Computed values

[DFT-r2SCAN] Sr3Fe3Si2NbO14 in P321, no. 150, moments aligned ↑↑↓: energy referenced to the calculation started from parallel spins = -33.81 meV per Fe atom
[DFT (LDA)] Na2Fe2OSe2 in I4/mmm, spins 90° spiral (remark: doubtful): energy referenced to the calculation started from parallel spins = -2.931 meV per Fe atom
[DFT-r2SCAN] TiFe2In in P4/mmm, no. 123, 90° spin-spiral state (remark: doubtful): energy referenced to the calculation started from parallel spins = 79.49 meV per Fe atom
[DFT-r2SCAN] FeCoC in P2/m, no. 10, up-up-down-down antiferromagnetic order (remark: doubtful): energy referenced to the calculation started from parallel spins = 32.05 meV per Fe atom
[DFT-PBEsol] NaFeH3 in P63/mmc, spins up-down-up-down (remark: doubtful): energy referenced to the calculation started from parallel spins = 79.76 meV per Fe atom
[OFR2] FeBi2 in I4/mcm, no. 140, up-up-down-down antiferromagnetic order (remark: doubtful): energy referenced to the calculation started from parallel spins = 103.9 meV per Fe atom
[HSE12] FePdSb in P4/nmm, no. 129, 90° spin-spiral state (remark: doubtful): energy referenced to the calculation started from parallel spins = 145.3 meV per Fe atom
[DFT-PBEsol] Pt2FeNi2Si2 in C2/m, spins up-up-down (remark: doubtful): energy referenced to the calculation started from parallel spins = 17.69 meV per Fe atom
[DFT-r2SCAN] Fe3Ge2 in R-3m, spins up-up-down (remark: doubtful): energy referenced to the calculation started from parallel spins = 293.6 meV per Fe atom
[DFT-HSE06] LuFeNO in P4/mmm, no. 123, 90° spin-spiral state (remark: doubtful: the cells may be in different spin or electronic states, so their differences needn't come from the stated change): energy referenced to the calculation started from parallel spins = 169.0 meV per Fe atom
[HSEsol] HfFe2 in Fd-3m, no. 227, tetrahedral spin order (remark: doubtful): energy referenced to the calculation started from parallel spins = 411.7 meV per Fe atom
[DFT (LDA)] CuFeCoSnGe in Pmma, no. 51, up-up-down-down antiferromagnetic order (remark: doubtful): energy referenced to the calculation started from parallel spins = 4.872 meV per Fe atom
[vdW-DF-cx] FeIr6Al in P4/mmm, no. 123, 120° spin-spiral state (remark: doubtful): energy referenced to the calculation started from parallel spins = -16.69 meV per Fe atom
[DFT-r2SCAN] NbFeIrNi in Pmmm, no. 47, moments aligned ↑↑↓ (remark: doubtful): energy referenced to the calculation started from parallel spins = 91.31 meV per Fe atom
[DFT-r2SCAN] L12 Fe3Ge, moments aligned ↑↑↓ (remark: doubtful): energy referenced to the calculation started from parallel spins = 276.7 meV per Fe atom